Calculated properties

Cs8 Ge1 S16 Zn11 (P1), lithium atom occupying a zinc lattice site (Li_Zn); derived from HSE06, and from the study of a defect (r²SCAN, against HSE06's band edges, with one trapped carrier's self-interaction removed); distance of the dopant's acceptor level from the nearer band edge: 1.05 eV
C1 Sc1 Zr1 (F-43m); r²SCAN; theoretical band gap: 0.00 eV
layered hexagonal MgMoN2; r²SCAN+rVV10; density: 6.42 g/cm³; energy above competing phases: -239 meV/atom; cohesive energy: 5.48 eV/atom
Ca7 O8 Pb1 (210) (Fm-3m); r²SCAN; surface energy: 1.03 J/m2
Ca1 O2 V1 (I41/amd); r²SCAN+U; bulk modulus: 146 GPa
LiVO2(OH)2 (P21); HSE06; theoretical band gap: 5.32 eV
Au7 Ir1 Sn8 Zn8 (P-42m); r²SCAN; formation energy: -0.17 eV/atom
Al1 F8 Li1 Sn1 (P-1); r²SCAN; shear modulus: 16 GPa; Young's modulus: 36 GPa
Al7 Cr7 Ge1 O48 Sb8 Tl1 (Cmm2); r²SCAN+U (remark: the magnetic order is undecided); net magnetic moment: 0.19 μB/atom
Al4 Se3 Zn1 (Pmn21); HSE06; theoretical least direct gap: 1.13 eV; theoretical band gap with spin-orbit coupling: 0.94 eV
Li1 O6 Pr2 Sb1 (011) (P21/c); r²SCAN; surface energy: 1.08 J/m2
Cu1 Ga2 O12 Se4 (P21/c); r²SCAN+U+rVV10; theoretical band gap: 2.39 eV
Fe2 Mn1 Sn1 (P4/mmm); r²SCAN; bulk modulus: 93 GPa
Ta7Ni18Pd3 (P21/m); r²SCAN; density: 12.51 g/cm³; energy above competing phases: 35 meV/atom; cohesive energy: 5.75 eV/atom; states at Fermi level: 0.35 per eV per atom
Co1 Pt2 Sn3 (P63/mmc); r²SCAN; density: 11.72 g/cm³; energy above competing phases: 49 meV/atom; cohesive energy: 4.69 eV/atom; states at Fermi level: 0.47 per eV per atom
Mn1 O6 Sc1 Ti2 (R3); r²SCAN; shear modulus: 77 GPa; Young's modulus: 204 GPa
N3 Zn1 Zr2 (R3m), neutral vacant nitrogen site (Va_N); r²SCAN; change of the net moment by a vacancy: 0.00 μB
normal spinel Mg2SnO4 (Fd-3m); HSEsol; theoretical band gap: 3.86 eV
N3 Sc1 Y2 (P-3m1); HSE06; theoretical band gap: 0.99 eV
Cu1 Ga1 Ni2 Zn2 (103) (P4/mmm); the study of adsorption in HSE06 (starting from r²SCAN's structures); adsorption energy of H by HSE06: -0.44 eV; adsorption energy of CH3 by HSE06: 1.03 eV; adsorption energy of H less that of CH3 by HSE06: -1.47 eV
Cd6 Ge1 Te8 (F-43m); r²SCAN+rVV10; density: 5.79 g/cm³; energy above competing phases: 64 meV/atom; cohesive energy: 2.50 eV/atom
In2 P4 Sn1 Zn1 (102) (I-42m); r²SCAN; surface energy: 0.78 J/m2
N9 Ra2 Zr6 (P21/c); r²SCAN; formation energy: -1.64 eV/atom
Ac1 Li6 Sb3 (R-3m); r²SCAN+rVV10; volume: 21.6 Å³/atom
Mn1 N2 Si1 (Pna21); HSE06; theoretical least direct gap: 4.35 eV; density: 4.27 g/cm³; energy above competing phases: -139 meV/atom; vs lab value: density 4.22 g/cm³ (β-NaFeO2 type, directly measured, not X-ray)
HfW2O2Se4 (P-3m1); r²SCAN+rVV10; volume: 18.3 Å³/atom
Ba4 O3 (R-3m); r²SCAN+rVV10; net magnetic moment: 0.00 μB/atom
Sr10As2Se7 (P-1); r²SCAN; shear modulus: 25 GPa; Young's modulus: 62 GPa
Ge2 Pd1 Zr5 (312) (Cmcm); r²SCAN; work function: 3.75 eV
B1 Cl1 S1 (P-3m1); optB86b-vdW; volume: 16.7 Å³/atom
La3GaO (Pm-3m); r²SCAN; density: 6.64 g/cm³; energy above competing phases: 7 meV/atom; cohesive energy: 5.02 eV/atom; states at Fermi level: 0.54 per eV per atom
Ti3Pt2C2 (P63mc); r²SCAN; shear modulus: 98 GPa; Young's modulus: 255 GPa